HSE06 predicts that C on O's site with added H near the interface of amorphous HfO2 on amorphous InGa3Zn2O8 (0.1 Å into the amorphous HfO2 from interface 1) (remark: one site in one model; its depth differs with its charge; this method missed its lab check) has an isotropic C-13 hyperfine coupling of the atom with the most spin (charge state +2) of 38.3 MHz. HSE06 predicts that C on O's site with added H near the interface of amorphous Al2O3 on β-Ga2O3(-201) (interface 1, 3.4 Å deep in β-Ga₂O₃) (remark: one site in one model; this method missed its lab check) has an isotropic C-13 hyperfine coupling of the atom with the most spin (charge state +2) of 81.0 MHz. HSE06 gives interstitial C near the interface of SiO2 on 4H-SiC(11-20) (4.6 Å into the amorphous SiO2 from interface 2, bonded to 1 O + 1 Si at charge +2, bonded to 1 O + 2 Si at charge -2) (remark: one site in one model; this method missed its lab check) an isotropic C-13 hyperfine coupling of the atom with the most spin (charge state -1) of 66.6 MHz.